Computed values

Sr3PtPd8 (C2/m), neutral Sr interstitial, 36-atom cell, from the pure elements / DFT-LDA (remark: doubtful: it includes the strain energy of another functional's geometry) / ΔEf: 0.61 eV
La7In (No. 225), In_La^0 defect (next to 2 In and 10 La), 32-atom host supercell, La-rich regime / r²SCAN / ΔEf: 0.48 eV
Ba5Au2Ga (No. 140), V_Ba^0 defect (8-fold site), relative to the pure elements, supercell of 32 atoms / SevenNet-l3i5 (machine-learned potential) / ΔEf: 0.67 eV
Ge11C (No. 5), V_Ge^0 defect (site 3 of 6), 24-atom host supercell, Ge-rich regime / PET-OMAD-S (machine-learned potential) / ΔEf: 0.49 eV